{"compound": "O3 Si1 Zn1", "space_group": "#72", "system": "Sb(Si), 1 in 8", "method": "r2SCAN+rVV10", "remark": "doubtful: it includes the strain energy of another functional's geometry", "substitution energy [eV]": 6.10}
{"compound": "strontium copper oxide SrCu₇O₁₂", "space_group": "#204", "system": "Zn(Cu) (4-fold site), 1 in 14", "method": "HSE06", "remark": "doubtful: it includes the strain energy of another functional's geometry", "substitution energy [eV]": -0.75}
{"compound": "strontium titanium oxide Sr₃TiO₅", "space_group": "#140", "system": "Rb(Sr) (10-fold site), 1 in 12", "method": "BEEF-vdW", "substitution energy [eV]": 3.30}
{"compound": "Ge4 Se1 Sn2 Te5", "space_group": "#156", "system": "Bi(Sn) (3-fold site), 1 in 6", "method": "r2SCAN", "remark": "doubtful: it includes the strain energy of another functional's geometry", "substitution energy [eV]": 0.86}
{"compound": "Ti-Mo-Ir-Ag compound TiMo₅IrAg", "space_group": "#25", "system": "Cd(Ag), 1 in 4", "method": "PET-OMAD-S (machine-learned potential)", "substitution energy [eV]": -0.15}
{"compound": "francium sodium iodide Fr₂Na₃I₅", "space_group": "#12", "system": "Mg(Na) (6-fold site), 1 in 9", "method": "HSE06", "remark": "doubtful: it includes the strain energy of another functional's geometry", "substitution energy [eV]": 2.31}
{"compound": "indium gallium zinc oxide InGaZnO₄", "space_group": "#160", "system": "Cr(In), 1 in 4", "method": "PBEsol", "substitution energy [eV]": -0.36}
{"compound": "potassium indium phosphide K₃InP₂", "space_group": "#15", "system": "S(P), 1 in 8", "method": "MACE-MPA-0 (machine-learned potential)", "substitution energy [eV]": -1.25}
{"compound": "In3Al3As4Sb2", "space_group": "P2", "system": "Mg substituting for In (next to 2 As and 2 Sb), 1 in 6", "method": "WC", "remark": "doubtful: it includes the strain energy of another functional's geometry", "substitution energy [eV]": 0.02}
{"compound": "Th-Pd-In compound Th₂Pd₂In", "space_group": "#127", "system": "Ga(In), 1 in 6", "method": "PET-OMat-S (machine-learned potential)", "substitution energy [eV]": 0.12}
{"compound": "calcium iridium aluminum silicide CaIrAl₄Si₂", "space_group": "#123", "system": "Mg(Ca), 1 in 4", "method": "r2SCAN+SOC", "substitution energy [eV]": 2.20}
{"compound": "Zr-Pd-Ga compound Zr₂Pd₉Ga", "space_group": "#123", "system": "Ta(Zr), 1 in 4", "method": "PET-OMAD-S (machine-learned potential)", "substitution energy [eV]": 1.27}
{"compound": "Rh-Cu-Al compound Rh₃CuAl₄", "space_group": "#47", "system": "Ni(Cu), 1 in 4", "method": "optB86b-vdW", "remark": "doubtful: it includes the strain energy of another functional's geometry", "substitution energy [eV]": -0.75}
{"compound": "La2BiO2", "space_group": "I4/mmm", "system": "Be substituting for Bi, 1 in 5", "method": "PBEsol", "substitution energy [eV]": 3.29}
{"compound": "Mg-Ag-Al compound MgAg₄Al₂", "space_group": "#166", "system": "Sn(Mg), 1 in 4", "method": "r2SCAN+SOC", "remark": "doubtful: it includes the strain energy of another functional's geometry", "substitution energy [eV]": 1.53}
{"compound": "Ti2In5", "space_group": "P4/mbm", "system": "Ag substituting for In (site 1 of 2), 1 in 20", "method": "LDA", "remark": "doubtful: it includes the strain energy of another functional's geometry", "substitution energy [eV]": 0.56}